Calculated properties

We ran r2SCAN+rVV10 with HSE06 band edges on vanadium (V, which isn't a vacancy) on Ga's site in GaAlSb2 (space group P-4m2) (an ordered alloy, with the pure elements as reservoirs) (remark: not checked against measurements) and found that its formation energy (E_F = E_g/2) is 1.21 eV and its most stable charge state with the Fermi level at midgap is 0.00 e.
When a single Fe adatom on clean MgO(100) is calculated with HSE06//r2SCAN+rVV10 (remark: the same calculation in r2SCAN+rVV10 missed its lab check on barriers), the hopping barrier along the easiest diffusion direction is 0.839 eV.
We ran RPBE//rev-vdW-DF2 on the transfer of one chlorine atom from Al(CH3)2Cl* to the surface, leaving Al(CH3)2*, on CoAl(110) (Al/Co-terminated, 6.6 preadsorbed CH3/nm²) (in-plane cell area 0.91 nm²) (remark: this method puts whole depositions too far uphill; the layer rearranges into a higher form than its reference, and a lower one may exist; an adsorbed state may be short-lived) and found that its ΔE of reaction with adsorbates at infinite separation is 0.08 eV.
When a surface In atom (bonded to 3 P, and to N of the adsorbate; 0.1 Å below the adsorbate-free surface's top heavy atom) beside the adsorbed product of the step Ti(NMe2)4 → Ti(NMe2)3* + NMe2* on pristine InP(110) (at a coverage of 0.68/nm²) is calculated with r2SCAN on r2SCAN+rVV10 geometries (remark: the product may have lower forms), the ground-state QTAIM charge of In is 1.12 e and the Bader atomic charge q(In) in the core-hole final state, hole charge counted is 1.30 e.
When the band of the antisymmetric C-H stretch of CH3 bonded to N (the lower in wavenumber of 2 such; 9 modes per cell) at the reacting site after the step Ge-H* + Hf(NMe2)4 → Ge-Hf(NMe2)3* + HNMe2 on Ge(111), with one H on each top Ge atom (1.2 nm² cell) is calculated with DFT-PBEsol (remark: not checked against measurements; the product may have lower forms), the IR band intensity per simulation cell (electric field along the surface normal) is 100 km/mol.
We ran transition-state theory with Eckart tunneling on r2SCAN-D4//ωB97X-D3(BJ) on the formation of Ru(OH)BrF4 from RuOF4 and HBr via gas-phase addition (remark: not checked against measurements; spin-contaminated; part of the path wasn't followed, so the barrier may be higher; needs a change of spin, so may be far slower; another path, which needs no crossing of spins, may set the rate; a far lower saddle may exist; may be far slower at low pressure) and found that its log10 of the HPL rate coefficient (cm³ molecule⁻¹ s⁻¹) on the triplet PES at 100 °C is -22.3, its log10 of the HPL rate coefficient (cm³ molecule⁻¹ s⁻¹) on the triplet PES at 200 °C is -20.2, its log10 of the HPL rate coefficient (cm³ molecule⁻¹ s⁻¹) on the triplet PES at 300 °C is -18.7 and its log10 of the HPL rate coefficient (cm³ molecule⁻¹ s⁻¹) on the triplet PES at 400 °C is -17.6.
When the reaction Ru(acac)2(CO)2* → Ru(CH3C(O)CHC(CH2)O)(acac)(CO)2* + H* on Ru(10-11) (acac: acetylacetonate) is calculated with r2SCAN+rVV10//rev-vdW-DF2 (remark: this method puts whole depositions too far uphill), the ΔE of reaction with adsorbates at infinite separation is -0.92 eV.
When a missing In atom near the interface of Al2O3 on In0.5Ga0.5As(001) terminated by cations (9.3 Å into the In0.5Ga0.5As from interface 2, the lower cation-terminated (001) face of In0.5Ga0.5As against Al2O3, at a site bonded to 4 As) is calculated with DFT-HSE06 (remark: one site in one model; one charge is only metastable; the defect moves or rebonds away from this site; this method missed its lab check; includes rebonding), the vertical charge transition level above the In0.5Ga0.5As VBM (charge +2 → +1) is 0.65 eV, the reorganization energy in the final charge state, q = +2 → +1 is 0.84 eV and the offset ΔQ of the potential energy minima in the configuration coordinate diagram, +2/+1 is 33.4 amu^½ Å.